DFT results

An O atom (bonded to 3 In and 1 Ga; 3.66 Å from the defect) at an O vacancy holding one H (charge -1; as H on metal; the missing O was bonded to 1 In, 1 Ga and 1 Zn; nearest metals Zn at 1.6 Å, Ga at 2.0 Å, In at 2.5 Å, Ga at 3.2 Å and Zn at 3.7 Å) in reduced-density amorphous InGaZnO4 (ρ = 4.75 g cm⁻³) was studied in HSE06 on r²SCAN geometries (remark: such values missed their lab check; a learned potential made the glass; metals trap two of the electrons, and in HSE06 such forms are almost never as stable as charge +1; the sign means little, as η is near 1), where its ¹⁷O C_Q equals 2.69 MHz.
Methoxo(methyl)bis(methylcyclopentadienyl)hafnium adsorbed on amorphous Al2O3 with 7.2 OH per nm² (2.22 nm² cell) was studied in transition-state theory on HSE06-D3(BJ)//r²SCAN+rVV10 (remark: not checked against measurements; includes a rearrangement of the surface; one patch of a glass that a learned potential made; the slab has a lower form), where its molecular desorption activation energy from the local Arrhenius slope at 250 °C equals 1.36 eV, its decadic logarithm of the molecular desorption rate constant in s⁻¹ at 150 °C equals 6.4, its decadic logarithm of the molecular desorption rate constant in s⁻¹ at 250 °C equals 9.6, its decadic logarithm of the molecular desorption rate constant in s⁻¹ at 350 °C equals 11.6 and its decadic logarithm of the molecular desorption rate constant in s⁻¹ at 450 °C equals 13.1.
The etch step (*O)Si(CH3)3 + FNO(g) → (*O)SiF(CH3)2 + CH3(NO)(g) (FNO replacing CH3) on silylated alpha-cristobalite SiO2 (101) surface, 2.4 O-SiMe3 and 2.4 OH per square nanometer (A = 1.63 nm² per surface cell) was studied in rev-vdW-DF2//r²SCAN+rVV10 (remark: r2SCAN+rVV10 missed its lab check on barriers; a lower path may exist; a structure isn't fully relaxed), where its barrier for the reverse step, starting from the adsorbed products equals 3.17 eV.
A Zn atom (bonded to 5 O; 2.70 Å from the defect) at interstitial H (charge +1; as a hydroxyl; nearest metals Zn at 2.5 Å, Zn at 2.5 Å, Zn at 2.6 Å, Zn at 2.6 Å and Zn at 2.6 Å) in amorphous In-Zn oxide (In:Zn = 1:3) was studied in DFT (r2SCAN) (remark: such values missed their lab check; a learned potential made the glass; includes a lasting rearrangement of the glass), where its nuclear quadrupole coupling constant C_Q of ⁶⁷Zn equals -16.4 MHz and its quadrupole asymmetry parameter η equals 0.41.